PtCu4 (space group Immm, No. 71), neutral antisite platinum on the copper sublattice (Pt_Cu) (next to 8 Cu and 4 Pt), 35-atom supercell, Cu-rich conditions; PET-MAD-S 1.6 (machine-learned potential); formation energy 0.3 eV
wurtzite InN (space group P63mc), (10-10) surface, 9.2 Å film; r²SCAN+D3(BJ)-ATM; ionization potential 5.2 eV
PbSnSeTe (space group R3m, No. 160), (11-20) facet, film 6.7 angstroms in thickness; GGA-PBE; mean distance to the nearest neighbour 2.816 Å; distance between the film's outermost nuclei 4.534 Å; shortest distance between two atoms 2.676 Å
SrCoO2 (space group P3_121, No. 152); r2SCAN meta-GGA; computed band gap 0.0 eV
CdSnSb2 (space group R3m, No. 160), (11-20) facet, film 7.1 angstroms in thickness; MACE-MPA-0 (machine-learned potential); surface energy 0.3 J/m²
WO3 (space group P-42_1m, No. 113), niobium atom occupying a tungsten lattice site (Nb_W), substitution level 1/8; GGA-PBE; lattice constant a 7.672 Å; lattice constant c 3.932 Å; mean distance from the doped site to its 6 nearest neighbours 1.992 Å; change in volume per atom 0.807 %
ScGaAl2O6 (space group R3, No. 146); PW91; computed widest gap near the Fermi level 4.234 eV; computed gap between filled and empty levels 4.234 eV
WRuO4 (space group P-42_1m, No. 113); vdW-DF2; density of states within about 0.4 eV of the Fermi level 0.270 states/eV per atom
In2BAs3 (space group P3m1, No. 156); GGA-PBE; density of states within about 0.2 eV of the Fermi level 0.064 states/eV per atom
MgZn2O3 (space group I-4m2), Y substituting for Mg, under -2.4% of biaxial strain in the (001) plane, 1 in 5; GGA-PBE (remark: doubtful: it includes the strain energy of another functional's geometry); substitution energy -0.7 eV
RhSi (space group P21/c), (010) surface, 6.9 Å film; GGA-PBE; mean distance to the nearest neighbour 2.383 Å; distance between the film's outermost nuclei 5.216 Å; shortest distance between two atoms 2.344 Å
Cd5HgS5Se (space group P31m, No. 157); GGA-PBEsol; formation energy -0.6 eV per atom